DFT results

P-3m1 hexagonal La₂O₃ (0001) film, free-standing, 6 cation layers, hkl referred to a 3.9×3.9×6.1 Å cell, p(2×2) surface cell, clean surfaces, 1 Lu substituting La per 53 Å², dopants at the film centre / r2SCAN on r2SCAN+rVV10 geometries (remark: not checked against measurements) / solution energy (taking up bixbyite Lu2O3 and giving off hexagonal La2O3): 0.733 eV per Lu / magnitude of the dopant-induced change in the vacuum potential step across the slab: 0.23 eV
a free-standing (-111) film of 6 cation layers cut from monoclinic (P21/c) ZrO2, bare, doped with 2 Lu for Zr and 1 O vacancy per 44 Å² cell, dopants in the outermost cation layer / one-shot HSE06 on r2SCAN+rVV10 orbitals and geometries (remark: not checked against measurements) / Lu dopant solution energy vs. bixbyite Lu₂O₃ taken in and monoclinic ZrO₂ expelled: -0.091 eV per Lu
free-standing (101) slab of tetragonal (P42/nmc) Hf₀.₅Zr₀.₅O₂ with 6 cation layers, 3.6 × 3.6 × 5.2 Å indexing cell, Hf,Zr alternating planes, bare, 2 Lu_Hf with 1 V_O per 45 Å² cell, dopants in the sub-surface cation layer / r2SCAN on r2SCAN+rVV10 geometries (remark: not checked against measurements) / Lu dopant solution energy vs. bixbyite Lu₂O₃ taken in and monoclinic HfO₂ expelled: -0.607 eV per Lu / Δ(E_vac,near − E_vac,far) on doping (faces near to and far from the dopants): -1.02 eV